Computed values

Iron on the silicon site at the undissociated 60° dislocation in Si (Fd-3m) (Burgers vector 1/2⟨110⟩, line along ⟨110⟩, glide plane (111), core structure: glide set, with a 5/7 ring and its core atoms paired along the line, one defect per 15.4 Å of line) was studied in r2SCAN meta-GGA, where its shortest interatomic distance to Fe at the core in charge state 0 equals 2.25 Å, its Löwdin atomic charge of Fe at the dislocation core (defect charge state 0) equals 0.62 e, its Hirshfeld moment on the Fe atom at the dislocation core (q = 0) equals 2.11 μ_B, its core-centre distance of the minimum-energy site, charge 0 equals 2.5 Å and its excess Voronoi cell volume in the defect-free core at its preferred segregation site (charge state 0) equals -0.3 %.